At the hybrid DFT (HSE06) level, a B-on-O substitution (B$_{O}$) in B-Nb$_2$O$_5$ [C2/c] (8f Wyckoff site, 2 Nb neighbours at a mean 1.94 Å, elemental reservoirs) (remark: a lower state may be missing; an unsure finite-size correction; not checked against measurements) shows a defect formation enthalpy with the Fermi energy at midgap of -2.86 eV, an energetically most favorable charge state, Fermi level halfway between VBM and CBM of 5 e and a formation energy E$_f$ of the defect with charge +5 for a Fermi level at the top of the valence band of -13.07 eV.
According to harmonic transition-state theory on RPBE//rev-vdW-DF2, the reaction OC(O)CHC(O)O* + O* → OC(O)CC(O)O* + OH* on Pt(111) has a log10 of the forward rate constant in s⁻¹ at 200 °C, per site at unit coverages of -1.9, a log10 of the forward rate constant in s⁻¹ at 300 °C, per site at unit coverages of 0.8, a log10 of the forward rate constant in s⁻¹ at 400 °C, per site at unit coverages of 2.7 and a log10 of the reverse reaction rate per site in s⁻¹ at unit coverages and 300 °C of -1.3.